DFT results

Calculations on a B vacancy (VB) in Tb3WO6(BO3) [No. 173] with HSE06 (remark: 4f levels left out) yield a trap level E_t − E_v (2+/3+) of 0.66 eV, a trap depth E_c − E_t (2+/3+) of 4.20 eV, a trap level E_t − E_v (+/2+) of 1.18 eV, a trap depth E_c − E_t (+/2+) of 3.68 eV, a trap level E_t − E_v (-/+) of 2.47 eV and a trap depth E_c − E_t (-/+) of 2.39 eV.
Calculations on SmCoSi2(001) [No. 63] (outermost layer SmCoSi2, subsurface SmCoSi2) with r2SCAN yield an outward displacement of the outermost Sm atoms relative to the slab centre of -0.06 Å, an outward displacement of the outermost Co atoms relative to the slab centre of 0.01 Å and an outward displacement of the outermost Si atoms relative to the slab centre of -0.03 Å.
With r²SCAN+rVV10 with HSE06 band edges, we obtain for a Rb vacancy (VRb) in RbYS2 [No. 166] a number of unpaired electrons per defect of charge +1 of 0.00, a number of unpaired electrons per defect of charge 0 of 1 and a number of unpaired electrons per defect of charge -1 of 0.00.
With r²SCAN+rVV10 with HSE06 band edges, we obtain for Al vacancy in CuHg2AlTe4 [Pmn21] (in the growth that favours it most) (remark: further charges may be stable) an E_form (E_F at midgap) of 1.03 eV.
Calculations on O vacancy in Mg3TeO6 [R-3] (site 18f at 0.03 0.2 0.4) with DD-RSH-CAM (remark: further charges may be stable) yield a trap level E_t − E_v (+/2+) of 3.89 eV, a trap depth E_c − E_t (+/2+) of 3.34 eV, a trap level E_t − E_v (0/+) of 4.05 eV and a donor ionization energy (0/+) of 3.18 eV.
Calculations on interstitial H in zircon-type LuVO4 [I41/amd] with r²SCAN with HSE06 band edges yield a number of unpaired electrons per defect of charge +1 of 0.00 and a number of unpaired electrons per defect of charge 0 of 1.
With HSE06, we obtain for the (111) surface of CaCu2O4 [Pmna] (ending in O over Cu, from the bulk band edges) a valence band maximum below the vacuum level of 7.29 eV.
Calculations on AgCuGa2Se4(110) [No. 82] (outermost layer AgGaSe2, subsurface Se, from the bulk band edges) with HSE06 yield a valence band maximum below the vacuum level of 5.81 eV.
Calculations on a randomly substituted solid solution of Ga0.073B0.927As [No. 216] with HSE06 yield a calculated band gap including spin-orbit coupling of 1.67 eV, a calculated E_g bowing factor of 1.42 eV and a bowing parameter with spin-orbit coupling of 1.51 eV.
With r²SCAN with HSE06 band edges, we obtain for a F-on-O substitution (FO) in trirutile-type Bi2MgO6 (site 8j at 0.31 0.31 0.33, in equilibrium with the phases into which the crystal would decompose) (remark: further charges may be stable) a ΔE_f(q = +1) with the Fermi energy at the VBM of -0.84 eV.
Calculations on Y5PtBi2(100) [No. 62] (outermost layer Y, subsurface Y and 2 Bi) with r²SCAN+rVV10 yield a work function φ of 3.29 eV.
Calculations on Pd2ZrTe3 [No. 11] with r²SCAN+rVV10 yield a monolayer strain on release from the crystal of -0.9 %, an interlayer spacing in the crystal of 6.67 Å and a closest interlayer contact distance of 3.73 Å.
With r2SCAN, we obtain for SrRh2O6(10-11) [No. 162] (outermost layer 2 O, subsurface Rh) a direction-averaged surface stress (tensile positive) of 0.7 N/m.
With HSE06, we obtain for inverse perovskite K3AuO(100) (outermost layer a half layer of KAu, subsurface K2O, from the bulk band edges) a valence band maximum below the vacuum level of 3.19 eV.
With r²SCAN with HSE06 band edges, we obtain for an Al-on-Mg substitution (AlMg) in normal spinel MgIn2S4 (in the growth that favours it most) an E_form (E_F at midgap) of -0.46 eV.
With r²SCAN with HSE06 band edges, we obtain for As on Si's site in alpha-quartz SiO2 [P3221] a trap level E_t − E_v (0/+) of 4.21 eV, a donor ionization energy (0/+) of 3.56 eV, an acceptor ionization energy (-/0) of 4.51 eV and a trap depth E_c − E_t (-/0) of 3.27 eV.
Calculations on an Ag vacancy (VAg) in K3Ag3As2 [No. 166] (in the growth that favours it most) with r²SCAN+rVV10 with HSE06 band edges yield an E_form (E_F at midgap) of 1.12 eV.
With r²SCAN+rVV10, we obtain for Ba3P2S8(10-11) [No. 164] (outermost layer 2 S, subsurface Ba, from the bulk band edges) an EA of 3.23 eV.
Calculations on the (110) surface of InS [Pnnm] (ending in S over S and In) with r2SCAN yield a direction-averaged surface stress (tensile positive) of -0.3 N/m.
Calculations on Bi on Zn's site in Ba2ZnBi2 [Ibam] with HSE06 yield a trap level E_t − E_v (-/+) of 0.24 eV and a trap depth E_c − E_t (-/+) of 0.31 eV.
With r²SCAN+rVV10, we obtain for U(P2S6)2(100) [No. 88] (outermost layer PS, subsurface S) a direction-averaged surface stress (tensile positive) of 0.2 N/m.
Calculations on Mg2RhZn(001) [No. 63] (outermost layer Mg2Rh, subsurface Zn) with r2SCAN yield a work function φ of 3.93 eV.
With r2SCAN, we obtain for CaSi(PO4)2(112) [No. 12] (outermost layer O, subsurface O and P, from the bulk band edges) a valence band maximum below the vacuum level of 8.81 eV.
Calculations on a native Mg interstitial (Mg_i) in MgNH [No. 175] with HSE06 yield a trap level E_t − E_v (+/2+) of 2.13 eV, a trap depth E_c − E_t (+/2+) of 1.38 eV, a trap level E_t − E_v (0/+) of 2.25 eV and a donor ionization energy (0/+) of 1.26 eV.